Simulation summary

With DFT-PBEsol, we obtain for Ta₄RhNi [I422, tetragonal] (constrained to the Ta₄RhSn lattice) a DOS within ~0.2 eV of EF of 0.985 states/eV per atom, a Voigt–Reuss–Hill shear modulus of 53.86 GPa, a Hill-averaged Young's modulus of 143.6 GPa, an elastic stiffness coefficient c11 of 225.6 GPa, an elastic stiffness coefficient c12 of 138.1 GPa and an elastic stiffness coefficient c13 of 74.91 GPa.
Calculations on sudovikovite (PtSe₂) (+3.38% shear, axes [1-100] and [11-20]) with HSE06+D3(BJ) yield a DOS within ~0.2 eV of EF of 0.067 states/eV per atom.
Calculations on WRu₂Co [Pmm2, orthorhombic] with r2SCAN+rVV10 yield a calculated band-gap energy of 0.00 eV.
Calculations on BiNbO4 [I41/amd] with DFT-HSE06 yield an effective mass of electrons of 0.49 mₑ.
With HISS, we obtain for BaMgAl₃ [I-4m2, tetragonal] a lowest zone-center optical phonon frequency (negative if imaginary) of 112.8 cm^-1.
With PET-OMat-S (machine-learned potential), we obtain for RuRh₂Al₃ [P4/mmm, tetragonal] a Voigt–Reuss–Hill shear modulus of 110.6 GPa, a Hill-averaged Young's modulus of 278.1 GPa, an elastic stiffness coefficient c11 of 340.8 GPa, an elastic stiffness coefficient c12 of 113.1 GPa, an elastic stiffness coefficient c13 of 117.9 GPa and an elastic stiffness coefficient c33 of 344.0 GPa.
With SCAN+rVV10, we obtain for GeSiO₃ [P2/c, monoclinic] (remark: doubtful: the cell isn't fully relaxed) an effective mass of electrons of 1.47 mₑ.
Calculations on Y₂NiPdGa [Imm2, orthorhombic] (constrained to the Y₂NiPdSi lattice) with DFT-r2SCAN yield a ⟨dNN⟩ of 2.642 Å and a mean Ga-site bond distance (CN = 4) of 2.505 Å.
Calculations on B₃Al₅As₃P₅ [R3m, rhombohedral] with HISS yield a calculated min. direct gap of 1.777 eV.
Calculations on NbAg₄ [R-3m, rhombohedral] with WC yield a DOS within ~0.2 eV of EF of 0.527 states/eV per atom.
Calculations on Na2SnBrI3 [I4mm] (at 6 GPa) with N12 (remark: doubtful: the k-mesh, or the interpolation on it, may be too coarse) yield a calculated min. direct gap of 0.762 eV.
With DFT-PBEsol, we obtain for CdHgSSe [P3m1] (-0.8% biaxial strain in the (0001) plane) (remark: without LO-TO splitting) a maximum zone-center phonon frequency (no LO-TO splitting) of 254 cm^-1.